Crystal & Space group & Case & Method & Result \\
\hline
Zn$_3$Au$_3$Ca & - & (0001) surface slab, approximately 10 Å thick, indexed in the ordered unit cell, with Sr on the outermost Ca sites & HSE & work function Φ 2.80 eV \\
ScIrSn & P-62m & - & PET-MAD-S 1.6 (machine-learned potential) & compression modulus 126 GPa \\